Computed values

Calculations on MgHg (Pm-3m, no. 221) with DFT (r2SCAN) yield a ⟨q_Bader⟩(Mg) of 1.56 e and a ⟨q_Bader⟩(Hg) of -1.56 e.
With DFT (r2SCAN), we obtain for ZrRhPdGa (I-4m2, no. 119) a ⟨q_Bader⟩(Zr) of 1.67 e, a ⟨q_Bader⟩(Rh) of -0.95 e, a ⟨q_Bader⟩(Pd) of -0.80 e and a ⟨q_Bader⟩(Ga) of 0.08 e.